Task: estimate the vdW-DF2 result for EtCOOH adsorbed on W(110), with half a layer of O in threefold hollows (2×1) (coverage 0.88 per nm², intact) (remark: not checked against measurements).
Answer: adsorption energy (negative if bound) -0.92 eV

Q: What does PBE0-D3(BJ)//ωB97X-D3(BJ) give for gaseous Zn(iPr) (name: isopropylzinc) (remark: not checked against measurements)?
A: The vertical ionization energy is 6.86 eV, the adiabatic ionization energy is 6.75 eV, the vertical electron affinity is 0.63 eV, the adiabatic electron affinity is 0.72 eV and the anion vertical detachment energy is 0.76 eV.

Q: What does B3LYP-D4/C-PCM with no outer waters give for [Bi(CH<sub>3</sub>N<sub>5</sub>)(OH)(H<sub>2</sub>O)<sub>5</sub>]2+ in water (distorted pentagonal bipyramidal, singlet, ligand bound by 1 ring N, protonated at ring N; ligand, in any protonation state: 5-aminotetrazolate)?
A: The O-H bond length of the most positive H is 0.973 Å, the zero-point energy is 521.6 kJ/mol and the coordination number of Bi is 7.

Q: What does r2SCAN+rVV10 give for one He atom in hydrogenated amorphous SiC with 42 atomic percent hydrogen (simulated as Si<sub>40</sub>C<sub>44</sub>H<sub>60</sub>) (guest in the most stable position of one cell, its centre 2.37 Å from the nearest atom of the empty glass, nearest guest–host pair He–H at 2.40 Å) (remark: not checked against measurements; the glass is a bond-switching model)?
A: The solution energy (from the free gas, negative if bound) is -0.02 eV and the zero-point correction to the solution energy is 0.02 eV.

Task: estimate the ωB97M-V//ωB97X-D3(BJ) result for SiHBr⁺ → H⁺ + SiBr in the gas phase (remark: not checked against measurements).
Answer: dissociation energy at 0 K 7.56 eV

Q: What does harmonic transition-state theory on optB88-vdW//rev-vdW-DF2 give for the reaction Rh(MeCp)* + O* → Rh* + cyclo[C(CH3)(O)CHCHCHCH]* on Rh(211) (remark: the same calculation in rev-vdW-DF2 missed its lab check on barriers; the saddle is only one stage's, and another may be higher; a much lower path may exist; DFT didn't follow the whole path)?
A: The log10 of the forward rate constant in s⁻¹ (200 °C, per site at unit coverages) is -9.5, the log10 of the forward rate constant in s⁻¹ (300 °C, per site at unit coverages) is -5.6, the log10 of the forward rate constant in s⁻¹ (400 °C, per site at unit coverages) is -2.8 and the log10 of the backward rate constant in s⁻¹ (300 °C, per site at unit coverages) is 4.5.

Q: What does rev-vdW-DF2 give for an ordered monolayer of the silanetriol C11H26O3Si (O-H* + R-Si(OH)3 → O-Si(OH)2R* + H2O, R = undecyl) on SiO<sub>2</sub>(101) (α-cristobalite, 4.9 single Si-OH/nm²) (coverage 2.45 molecules nm⁻², 1 per surface cell) (remark: not checked against measurements; the silanes aren't cross-linked)?
A: The reaction energy per molecule (from the uncoated surface and the gas, negative if favourable) is -1.48 eV and the reaction energy per area (from the uncoated surface and the gas, negative if favourable) is -3.6 eV/nm².

Q: What does DD-PBE0 on HSE06 geometries give for a C substitutional on O next to an O-site vacancy (CO–VO) in monoclinic hafnium oxide (charge -1, spin 1/2, on the O site with 4 Hf at a mean 2.20 Å and the O site with 3 Hf at a mean 2.08 Å, about C1 symmetry, nucleus: Hf with 5 O at 2.09 to 2.20 Å and 1 C at 2.11 Å, 4.1 Å from the atom with the most spin)?
A: The net spin on the atom (in its Voronoi cell) is 0.150 electrons.

Task: estimate the RPBE//r2SCAN+rVV10 result for the etch step CH3F(g) → CH3 (on 1 Si) + F (on 1 Si) (CH3F breaking its C-F bond) on clean Si(100) surface in the p(2×2) buckled-dimer reconstruction (1.18 nm² supercell) (remark: not checked against measurements).
Answer: adsorption energy before reaction (negative if bound) 0.11 eV and reaction energy (from the separated reactants to the product) -3.09 eV

Q: What does ωB97M-V//ωB97X-D3(BJ) give for the gas-phase dissociation InMe3(NMe3)⁺ → InMe2(NMe3)⁺ + CH3 (remark: not checked against measurements)?
A: The dissociation energy at 0 K is 0.41 eV.

Task: estimate the LAK on r2SCAN geometries result for an O atom (bonded to 2 In and 2 Zn; 3.84 Å from the defect) at an O vacancy holding one H (charge +1; as H on metal; the missing O was bonded to 1 In, 1 Ga and 2 Zn; nearest metals Ga at 1.9 Å, In at 2.3 Å, Zn at 2.6 Å, Zn at 3.1 Å and In at 3.6 Å) in amorphous InGaZnO<sub>4</sub> (remark: such values missed their lab check; a learned potential made the glass; includes a lasting rearrangement of the glass).
Answer: quadrupole coupling C_Q of ¹⁷O 2.54 MHz

Task: estimate the HSE06 result for Gd-substituted wurtzite Ga<sub>0.75</sub>Sc<sub>0.25</sub>N (16.7% cation-site substitution) (cell and ions relaxed to zero stress, single Ga<sub>28</sub>Sc<sub>12</sub>Gd<sub>8</sub>N<sub>48</sub> SQS cell) (remark: not checked against measurements).
Answer: longitudinal sound speed along c at open circuit 6.26 km/s

Q: What does HSE06 on r2SCAN geometries give for an K atom dissolved interstitially in amorphous Al<sub>2</sub>SiO<sub>5</sub> (q = +1 e, averaged over the simulation cells) (remark: not checked against measurements; a learned potential made the glass; a lower path may be missing)?
A: The barrier to migrate 10 Å from its lowest site is 2.68 eV.

Task: estimate the rev-vdW-DF2 result for an ordered monolayer of the thiol C18H38S (R-SH → RS* + ½ H2, R = octadecyl) on bare Ag(111) (5.56 molecules per nm², 2 per cell) (remark: not checked against measurements; without the metal adatoms that real thiolates bind).
Answer: reaction energy per molecule (from the uncoated surface and the gas, negative if favourable) -2.16 eV and reaction energy per area (from the uncoated surface and the gas, negative if favourable) -12.0 eV/nm²

Q: What does r2SCAN + transition-state theory with a kT/h prefactor give for regular In-O bond near the a-Al<sub>2</sub>O<sub>3</sub>/a-InGaZnO<sub>4</sub> interface (3.3 Å into the amorphous InGaZnO4 from interface 2, total charge 0, reaction: In-O + H2O → In-OH + H-O) (remark: one path at one site in one model; may include a change elsewhere in the stack; not checked against measurements)?
A: The log10 of the zero-point-corrected forward rate per second (at 125 °C) is 7.2 and the log10 of the zero-point-corrected forward rate per second (at 400 °C) is 9.8.

Task: estimate the HSE06 result for polar orthorhombic (Pca21) HfO2 with Gd on 12.5% of the cation sites and compensating vacancies on 3.12% of the O sites (stress-free, one quasi-random Hf28Gd4O62 cell).
Answer: mean static permittivity (at fixed strain) 21.9, static permittivity along the long axis a (at fixed strain) 19.0, static permittivity along b (at fixed strain) 22.3 and static permittivity along the polar axis c (at fixed strain) 24.4

Q: What does optB88-vdW//rev-vdW-DF2 give for CHCHCHCHCH adsorbed at the Si-terminated (011) face of MnP-structured RhSi, with axes b < a < c (remark: the same calculation in rev-vdW-DF2 missed its lab check)?
A: The formation energy (against CH4(g) and H2(g)) is 5.47 eV.

Task: estimate the ωB97M-V//ωB97X-D3(BJ) result for the reaction of TiCl<sub>4</sub> with Si<sub>2</sub>H<sub>6</sub> to form Ti(SiH<sub>3</sub>)Cl<sub>3</sub> and SiH<sub>3</sub>Cl in the gas phase (remark: not checked against measurements).
Answer: activation enthalpy at 298 K (from separated reactants, singlet path) 166.3 kJ/mol

Task: estimate the HSE06 on r2SCAN geometries result for an O atom (neighbours In at 2.01 Å (which has 5 O), In at 2.12 Å (4 O), In at 2.15 Å (6 O); 3.02 Å from the defect) at an O vacancy (charge 0; the missing O was bonded to 3 In and 1 Ga; nearest metals In at 1.8 Å, Ga at 1.9 Å, In at 2.6 Å, In at 3.4 Å and In at 3.6 Å) in amorphous In-Ga-Zn oxide (In:Ga:Zn = 2:1:1) (remark: such values missed their lab check; a learned potential made the glass).
Answer: quadrupole coupling C_Q of ¹⁷O 4.79 MHz and field-gradient asymmetry η 0.38

Q: What does PBE0-D3(BJ) on r2SCAN+rVV10 geometries give for the reaction Al-O + NH3 → Al-NH2 + H-O of one molecule with one Al-O bond in a-Al<sub>2</sub>O<sub>3</sub> (single site chosen for a low-energy product: bond length 1.75 Å, Al under attack with 4 O neighbors, departing O with 2 Al neighbors and a bond angle of 141°) (remark: a learned potential made the glass)?
A: The calculated gap of the cell at Γ (before the molecule comes) is 6.23 eV.

Task: estimate the CCSD(T)//ωB97X-D3(BJ) result for the gas-phase dissociative electron attachment e⁻ + HNEt2 → NHEt + C2H5⁻ (parent molecule: diethylamine) (remark: not checked against measurements).
Answer: thermochemical threshold energy at 0 K 3.69 eV

Q: What does DD-r2SCAN give for an Ag substitutional on Si (AgSi) in β-silicon nitride (space group P6<sub>3</sub>/m) (spin state with total moment 4 μB for defect charge +1 and 3 μB for defect charge 0) (remark: the spin is unsure; from an extrapolated curve; such barriers missed their lab check, and real ones can be far lower)?
A: The classical capture barrier from the configuration-coordinate curves (hole capture at charge 0) is 0.02 eV.

Task: estimate the RPBE ΔSCF on r2SCAN+rVV10 geometries result for an S atom (bonded to 2 H, and to Cu of the surface) of intact adsorbed H2S on bare Cu(111) surface (adsorption density 1.14 nm⁻²).
Answer: core-level S 2p3/2 binding energy (from the Fermi level, calibrated to one measured line) 163.98 eV

Task: estimate the harmonic transition-state theory on RPBE//rev-vdW-DF2 result for the reaction Ru(PF3)3* → Ru(PF3)2* + PF3* on Al-terminated RuAl(100) (remark: an adsorbate has partly split; the barrier may be too low, as DFT didn't follow the whole path).
Answer: log10 of the backward rate constant in s⁻¹ (300 °C, per site at unit coverages) -0.4

Task: estimate the r2SCAN result for an In atom (bonded to 5 O; 2.81 Å from the defect) at interstitial H (charge -1; as H on metal; nearest metals In at 1.8 Å, Zn at 1.8 Å, In at 2.8 Å, Zn at 2.8 Å and Zn at 3.0 Å) in amorphous In-Ga-Zn oxide (In:Ga:Zn = 3:1:2) (remark: not checked against measurements; a learned potential made the glass; usually not the lowest form at this charge; includes a lasting rearrangement of the glass; without the cell's charged background, about 0.2 eV higher per unit of positive charge; with the core hole its sign may differ).
Answer: initial-state In 1s binding-energy shift (relative to its element's mean in the defect-free film) -0.08 eV and initial-state In 1s binding-energy shift (relative to the same atom without the defect) -0.11 eV

Task: estimate the HSE06 result for an O vacancy near the interface of Hf<sub>0.5</sub>Zr<sub>0.5</sub>O<sub>2</sub>/SiO<sub>2</sub> on the (001) surface of Si (3.7 Å into the amorphous Hf0.5Zr0.5O2 from interface 3, the second interface of SiO2 with Hf0.5Zr0.5O2, at a site bonded to 2 Hf + 1 Zr, Fermi level at the VBM of Si, against O2 molecules) (remark: one site in one model; a lower structure may be missing; not checked against measurements).
Answer: formation energy (charge +2) 4.98 eV

Q: What does PBEsol ΔSCF on r2SCAN+rVV10 geometries give for an S atom (in F2S; bonded to 2 F, and to Ta of the surface) of reacted SF6 (split into F2S (on Ta) and 4 × F (on Ta)) on clean cubic TaN(100) in a distorted geometry (adsorption density 0.65 nm⁻²) (remark: its lab check passed, but had no case like this; the thin slab distorts; the surface is metastable, as it has a lower form; the slab is probably too thin, so it may be 0.4 eV off; other products may be lower)?
A: The core-level S 2p3/2 binding energy (from the Fermi level, calibrated to one measured line) is 165.35 eV.

Task: estimate the PBEsol on rescaled r2SCAN geometries result for a free-standing 0.49 nm diameter [0001] nanowire of Ru (space group P63/mmc) (6 atoms per repeat).
Answer: density of states at the Fermi level 1.01 states/(eV atom)

Q: What does ωB97M-V//ωB97X-D3(BJ) give for the dissociation of gas-phase CoBr(CO)⁺ into Co(CO)⁺ and Br (remark: not checked against measurements)?
A: The dissociation energy at 0 K is 2.03 eV.

Q: What does transition-state theory with Eckart tunneling on ωB97M-V//ωB97X-D3(BJ) give for the gas-phase reaction Si(CH3)3(NHSi(CH3)3) + SiCl(OSiH3)3 → SiCl(CH3)3 + Si(CH3)3(NHSi(OSiH3)3) (second reactant: a molecular model of a chloride; surface modeled: silica) (remark: not checked against measurements; part of the path wasn't followed, so the barrier may be higher)?
A: The log10 of the rate constant in cm³ molecule⁻¹ s⁻¹ (100 °C, high-pressure limit) is -30.1, the log10 of the rate constant in cm³ molecule⁻¹ s⁻¹ (200 °C, high-pressure limit) is -27.7, the log10 of the rate constant in cm³ molecule⁻¹ s⁻¹ (300 °C, high-pressure limit) is -26.2 and the log10 of the rate constant in cm³ molecule⁻¹ s⁻¹ (400 °C, high-pressure limit) is -25.0.

Task: estimate the r2SCAN result for wurtzite Al0.83Sc0.17N with Gd on 12.5% of the cation sites (stress-free, one quasi-random Al34Sc8Gd6N48 cell) (remark: the same calculation in r2SCAN+rVV10 missed its lab check).
Answer: optical permittivity perpendicular to c 5.03 and optical permittivity along c 5.23

Task: estimate the r2SCAN result for a Ga atom (with a share of the trapped electrons; neighbours O at 1.84, 1.89 and 1.95 Å; nearest metal Zn at 2.34 Å; 2.46 Å from the defect) at an O vacancy holding one H (charge -1; as H on metal; the missing O was bonded to 2 Ga and 1 Zn; nearest metals Ga at 1.7 Å, Zn at 1.8 Å, Ga at 2.5 Å, Zn at 3.1 Å and Zn at 3.3 Å) in amorphous GaZnO_x (Ga/Zn = 1/5) (remark: such values missed their lab check; a learned potential made the glass; metals trap two of the electrons, and in HSE06 such forms are almost never as stable as charge +1).
Answer: quadrupole coupling C_Q of ⁷¹Ga 29.4 MHz and field-gradient asymmetry η 0.68